formula  space group  theory  result
HfVSn4  I4/mcm  r²SCAN  number of electrons in occupied 5p states per Sn atom 2.6; Sn 5p-band center vs. E_F (occupied states) -2.99 eV
Hf3SiO8  I-42m, tetragonal  r²SCAN  number of electrons in occupied 5d states per Hf atom 1.7; centroid of the occupied Hf 5d PDOS (E_VBM = 0) -3.49 eV; number of electrons in occupied 3p states per Si atom 0.8; centroid of the occupied Si 3p PDOS (E_VBM = 0) -4.48 eV; number of electrons in occupied 2p states per O atom 5.0; centroid of the occupied O 2p PDOS (E_VBM = 0) -2.63 eV
YbBiO4  P2/c  r²SCAN  number of electrons in occupied 5d states per Yb atom 1.1; centroid of the occupied Yb 5d PDOS (E_VBM = 0) -3.03 eV; number of electrons in occupied 4f states per Yb atom 13; centroid of the occupied Yb 4f PDOS (E_VBM = 0) -1.29 eV; number of electrons in occupied 6s states per Bi atom 1.0; centroid of the occupied Bi 6s PDOS (E_VBM = 0) -8.90 eV
SnZnPdIr  I-4m2, tetragonal  r²SCAN  number of electrons in occupied 5d states per Ir atom 8.4; Ir 5d-band center vs. E_F (occupied states) -2.91 eV; number of electrons in occupied 4d states per Pd atom 9.4; Pd 4d-band center vs. E_F (occupied states) -3.85 eV; number of electrons in occupied 3d states per Zn atom 10; Zn 3d-band center vs. E_F (occupied states) -7.89 eV
BaCo4Sn12  Im-3  r²SCAN  number of electrons in occupied 5p states per Sn atom 2.6; Sn 5p-band center vs. E_F (occupied states) -2.70 eV
GaPtScGe  C2/m, monoclinic  r²SCAN  number of electrons in occupied 3d states per Sc atom 1.9; Sc 3d-band center vs. E_F (occupied states) -2.62 eV; number of electrons in occupied 5d states per Pt atom 8.9; Pt 5d-band center vs. E_F (occupied states) -4.52 eV; number of electrons in occupied 4s states per Ga atom 1.1; Ga 4s-band center vs. E_F (occupied states) -7.55 eV
YSm2Rb3O6  C2/m, monoclinic  r²SCAN  number of electrons in occupied 4p states per Rb atom 5.9; centroid of the occupied Rb 4p PDOS (E_VBM = 0) -9.93 eV; number of electrons in occupied 5d states per Sm atom 1.3; centroid of the occupied Sm 5d PDOS (E_VBM = 0) -1.51 eV; number of electrons in occupied 4d states per Y atom 1.2; centroid of the occupied Y 4d PDOS (E_VBM = 0) -1.45 eV
BiFe4Sb12  Im-3, cubic  r²SCAN  number of electrons in occupied 3d states per Fe atom 6.9; Fe 3d-band center vs. E_F (occupied states) -2.11 eV; number of electrons in occupied 6s states per Bi atom 1.9; Bi 6s-band center vs. E_F (occupied states) -11.06 eV; number of electrons in occupied 6p states per Bi atom 2.8; Bi 6p-band center vs. E_F (occupied states) -2.95 eV
Ti3Zn  Pmmn  r²SCAN  number of electrons in occupied 3d states per Ti atom 3.1; Ti 3d-band center vs. E_F (occupied states) -1.13 eV; number of electrons in occupied 3d states per Zn atom 9.9; Zn 3d-band center vs. E_F (occupied states) -6.97 eV
SnCrF4  C2/c, monoclinic  r2SCAN+U  number of electrons in occupied 2p states per F atom 5.6; centroid of the occupied F 2p PDOS (E_VBM = 0) -5.91 eV
SrHfBr6  C2/m  r2SCAN+rVV10  number of electrons in occupied 5d states per Hf atom 2.5; number of electrons in occupied 4p states per Br atom 5.5; centroid of the occupied Br 4p PDOS (E_VBM = 0) -1.44 eV
La2MnPd4Ge3  P-4m2  r²SCAN  number of electrons in occupied 4d states per Pd atom 9.2; Pd 4d-band center vs. E_F (occupied states) -3.61 eV; number of electrons in occupied 4s states per Ge atom 1.4; Ge 4s-band center vs. E_F (occupied states) -8.88 eV; number of electrons in occupied 4p states per Ge atom 2.9; Ge 4p-band center vs. E_F (occupied states) -3.00 eV
Pd3RhBa2As4  P-4m2, tetragonal  r²SCAN  number of electrons in occupied 5p states per Ba atom 6.0; Ba 5p-band center vs. E_F (occupied states) -13.31 eV; number of electrons in occupied 4d states per Rh atom 8.5; Rh 4d-band center vs. E_F (occupied states) -2.32 eV; number of electrons in occupied 4d states per Pd atom 9.3; Pd 4d-band center vs. E_F (occupied states) -3.36 eV
RbK3In2I6  C2/m  r2SCAN+rVV10  number of electrons in occupied 4p states per Rb atom 6.0; centroid of the occupied Rb 4p PDOS (E_VBM = 0) -10.37 eV; number of electrons in occupied 3p states per K atom 6.0; centroid of the occupied K 3p PDOS (E_VBM = 0) -13.31 eV; number of electrons in occupied 5s states per In atom 2.0; centroid of the occupied In 5s PDOS (E_VBM = 0) -2.55 eV
ordered Cs0.5Li0.5AcS2  Cmcm, orthorhombic  r2SCAN+rVV10  number of electrons in occupied 5p states per Cs atom 6.0; centroid of the occupied Cs 5p PDOS (E_VBM = 0) -7.11 eV; number of electrons in occupied 6d states per Ac atom 1.8; number of electrons in occupied 5f states per Ac atom 0.5; centroid of the occupied Ac 5f PDOS (E_VBM = 0) -1.90 eV; number of electrons in occupied 3p states per S atom 4.8
YDyRb2Te4  P2/m, monoclinic  r2SCAN+rVV10  number of electrons in occupied 5p states per Te atom 4.8; centroid of the occupied Te 5p PDOS (E_VBM = 0) -1.69 eV